DFT results

Task: estimate the r²SCAN+rVV10 result for Na3AuPb4 (space group P-42m).
Answer: net moment 0.00 μB/atom

Task: estimate the DFT-PBEsol result for MoCoB (space group Pnma, no. 62).
Answer: net moment 0.00 μB/atom

Q: What does DFT (r2SCAN) give for Li2MgCdP2 (space group P-4m2, no. 115)?
A: The net moment is 0.00 μB/atom.

Q: What does DFT (r2SCAN) give for Fe3NiSb4 (space group P6_3/mmc, no. 194)?
A: The net moment is 0.25 μB/atom.

Task: estimate the DFT (r2SCAN) result for Mn3Cu6Ge4 (space group P6/mmm, no. 191).
Answer: net moment 0.30 μB/atom

Q: What does DFT (r2SCAN) give for C40 WAl2?
A: The net moment is 0.00 μB/atom.

Task: estimate the DFT (r2SCAN) result for MnRhSi (space group Pnma).
Answer: net moment 1.28 μB/atom

Task: estimate the r²SCAN+rVV10 result for Sr3Co2O5(OH)2 (space group P-1).
Answer: net moment 0.00 μB/atom